formula & space group & system & method & remark & formation energy [eV per atom] \\
\hline
Pd4Ag2ZnCd & P4/mmm & - & PET-MAD-S 1.6 (machine-learned potential) & - & -0.30 \\
ordered MnSe$_{0.75}$S$_{0.25}$ & P$\bar{4}$3m & - & SevenNet-0 (machine-learned potential) & not the ground state & -0.40 \\
In$_{2}$Al$_{4}$As$_{3}$Bi$_{3}$ & P3m1 & - & PET-OMAD-S+D3(BJ) (machine-learned potential) & - & 0.02 \\
Ga$_{4}$NP$_{2}$Sb & P3m1 & - & PBEsol & - & -0.11 \\
ordered Mg$_{0.2}$Cd$_{0.6}$Zn$_{0.2}$S$_{0.6}$Se$_{0.4}$ & P1 & ordered, space group P1, 45% unlike pairs & HSE06 & - & -0.94 \\
Ca$_{2}$Rh$_{2}$Zn & Immm & - & PBEsol & - & -0.41 \\
VP$_{2}$S$_{6}$ & R3 & - & SOGGA11 & doubtful: it includes the strain energy of another functional's geometry & -0.18 \\
RaNiCl$_{6}$ & R$\bar{3}$m & - & BEEF-vdW & - & -1.28 \\